Simulation summary

Compound  Theory  Remark  Adsorption energy from the free atom (negative if bound) [eV]
isolated Ru adatom on Cu(111) whose top layer contains Sb at a fraction of 1/4  r2SCAN+rVV10  this method missed its lab check on metal adatoms; the adatom is metastable, as it's lower once it enters or rearranges the surface; the added element's arrangement is assumed  -3.610
single adatom of Mo on the Ru(0001) substrate capped with one pseudomorphic Ag layer  RPBE  the same calculation in r2SCAN+rVV10 missed its lab check on metal adatoms; the added element's arrangement is assumed  -1.531